[MACE-MPA-0+D3(BJ) (machine-learned potential)] MgZn2O3 (space group No. 36), Cmc21 chemical order, 33% hetero-pairs: energy relative to the Cmc21 order with 56% unlike pairs = 4.483 meV/atom